Calculations on Th2SbTe4 (P42/nmc) with r2SCAN+rVV10 yield a net magnetization of 0.0 Bohr magnetons per atom.
Calculations on Li2S (P63/mmc) with HSE yield a net magnetization of 0.0 Bohr magnetons per atom.